HSE06 gives ZnAl2SnSb4 [I-4] a calculated bandgap energy of 0.8 eV.

r2SCAN+U gives monoclinic CuCs3O3 [P21/c] a calculated bandgap energy of 1.1 eV.

HSE06 predicts that zinc-blende InAs [F-43m] has a calculated bandgap energy of 0.2 eV. In the lab, InAs (F-43m) shows a band gap of 0.35 eV (cubic, 293 K).

HSE06 predicts that tetragonal CdLi2GeS4 [I-42m] has a calculated bandgap energy of 3.4 eV. When CdLi2GeS4 (Pmn21) is measured, the band gap is 3.15 eV.

HSE06 predicts that trigonal AlGaBe6Ag2O10 [P-3m1] has a calculated bandgap energy of 3.5 eV.

GW (G₀W₀@r2SCAN) gives Al4CON2 [I-42m] a calculated bandgap energy of 3.7 eV.

HSE06 gives triclinic C2H6B2F2 [P-1] a calculated bandgap energy of 4.3 eV.

an optimally tuned hybrid with spin-orbit coupling gives orthorhombic ScY2H3O3 [Imm2] a calculated bandgap energy of 5.6 eV.